We ran DFT-PBEsol on tetragonal Fe$_{5}$Si$_{2}$Ge in I4/mmm and found that its D$_{calc}$ is 7.964 g/cm³, its ⟨d$_{NN}$⟩ is 2.399 Å, its a is 5.549 Å, its cell parameter along the c axis is 5.526 Å, its Si–neighbour distance averaged over the 8 closest atoms is 2.399 Å and its Ge–neighbour distance averaged over the 8 closest atoms is 2.399 Å.
When a two-dimensional crystal of AgSeO3 in P21/m (2 layers thick) is calculated with r²SCAN+D3(BJ), the E$_{vac}$ − E$_{F}$ is 5.92 eV.
We ran DFT-PBEsol on tetragonal CuAgTeO in P4/nmm and found that its computed E$_{g}$ is 0.00 eV.
Experimentally, Co (phase not stated) has an ordered moment of 1.71 μB (for Co, spin moment, 3d plus 4s, neutron diffraction). When Co in P6/mmm is calculated with PBEsol+SOC, the mean density of states in a window of roughly ±0.2 eV centred on E$_{F}$ is 0.740 states/eV per atom, the maximum local spin moment is 1.639 μB and the magnitude of the largest atomic orbital magnetic moment is 0.057 μB.
We ran DFT-r2SCAN on a neutral molybdenum vacancy (VMo) in trigonal MoZrSeTe$_{3}$ in P3m1 (simulation box of 24 atoms) and found that its mean density of states in a window of roughly ±0.4 eV centred on E$_{F}$ is 0.561 states/eV per atom.
When a neutral oxygen interstitial (O$_{i}$) in rhombohedral Sn$_{3}$Se$_{4}$ in R-3m (simulation box of 28 atoms) is calculated with vdW-DF-C09, the mean density of states in a window of roughly ±0.4 eV centred on E$_{F}$ is 0.376 states/eV per atom.
When a sheet of AsSeCl in P3m1 (1 layer) is calculated with rSCAN (remark: doubtful: it includes the strain energy of another functional's geometry), the E$_{form}$ is -0.39 eV atom⁻¹.
We ran DFT-PBEsol on hexagonal Fe$_{3}$Y$_{2}$Si in P6$_{3}$/mmc and found that its a is 5.096 Å and its cell parameter along the c axis is 8.146 Å.
We ran r²SCAN+D3(BJ) on monoclinic PtSn$_{2}$S$_{6}$ in C2/m and found that its a is 13.14 Å, its b lattice parameter is 3.624 Å, its cell parameter along the c axis is 8.428 Å, its D$_{calc}$ is 5.326 g/cm³, its ⟨d$_{NN}$⟩ is 2.463 Å and its β (conventional cell) is 103.8 degrees.
We ran LDA+U+SOC on the (11-20) surface of GdTlSe2 in R-3m (4.1 Å film) and found that its net spin moment is 1.74 μ_B/atom.
When trigonal AlZnAu$_{2}$Mg in P3m1 is calculated with DFT-HSE06, the mean density of states in a window of roughly ±0.2 eV centred on E$_{F}$ is 0.212 states/eV per atom.
We ran DFT-r2SCAN on S substituting for Te in rock-salt SnTe in Fm-3m (12.5% S) and found that its a is 6.370 Å, its mean dopant–neighbour distance over the 6 closest atoms is 3.113 Å and its lattice volume change on a per-atom basis is -0.286 %.